Simulation summary

PBE predicts that Ag<sub>6</sub>AsNO<sub>8</sub> in No. 195 has a ρ of 6.316 g/cc, a mean nearest-neighbour (NN) spacing of 1.870 Å, an a of 6.102 Å, a mean interatomic distance between arsenic and its 4 nearest neighbouring atoms of 1.742 Å and a mean interatomic distance between nitrogen and its 4 nearest neighbouring atoms of 1.409 Å.

r2SCAN gives SnGeSi<sub>4</sub>O<sub>12</sub> in No. 21 a maximum zone-centre phonon frequency ω<sub>max</sub> of the modelled cell of 1251 cm-1.

RPBE+D3 gives the (001) surface of rock-salt MgS in Fm-3m (12.9 Å film) a surface energy σ of 0.67 J/m^2.

SevenNet-0 (machine-learned potential) predicts that a phosphorus substitutional on silicon (site 9 of 9) in SnSi<sub>3</sub> in No. 1 (on 1 of 18 sublattice sites) has a substitution energy of -0.24 eV.

PBE+D3(BJ) predicts that a (11-20) slab of CuPt-type InAlP<sub>2</sub> (thickness t = 8.0 Å) has an E<sub>vac</sub> − E<sub>CBM</sub> of 4.09 eV.

LAK gives the (110) surface of Cu4OS in P-43m (9.6 Å film) (remark: doubtful: it includes the strain energy of another functional's geometry) a surface energy σ of 0.82 J/m^2.

r2SCAN predicts that a neutral silicon-site vacancy (site 2 of 2) in SiCO<sub>4</sub> in No. 3 (36-atom simulation cell, with respect to the elemental phases) (remark: doubtful: it includes the strain energy of another functional's geometry) has an E<sub>f</sub> of 15.12 eV.

PBE predicts that a tellurium substitutional on antimony in zinc-blende AlSb (25% Te substitution) has an a of 6.281 Å, an average distance from the dopant site to its 4 nearest neighbors of 2.781 Å and a volume change per atom of 2.409 %.

PBE+D3(BJ) gives a selenium substitutional on phosphorus (site 4 of 4) in Al<sub>3</sub>P<sub>2</sub>As in No. 156 (on 1 of 16 sublattice sites) a substitution energy of 0.72 eV.

PET-OMAD-S (machine-learned potential) gives TaNbGa6 in C2/m a lowest zone-centre optic mode frequency (negative when imaginary) of 88.74 cm-1.

HSEsol predicts that Tl<sub>2</sub>SnCl<sub>6</sub> in No. 139 has a computed band gap E<sub>g</sub> of 3.58 eV.

MACE-MPA-0+D3(BJ) (machine-learned potential) gives Sc<sub>3</sub>GaO<sub>6</sub> in No. 146 a volume of 12.0 Å³/atom.